Calculated properties

Tl3NbS4 (space group I-43m), temperature: 600, doping: 21
functional: a constant relaxation time in r2SCAN with spin-orbit coupling
Seebeck coefficient with 10²¹ electrons per cm³ at 600 K from the bands alone: -114 μV/K
Seebeck coefficient with 10²¹ holes per cm³ at 600 K from the bands alone: 144 μV/K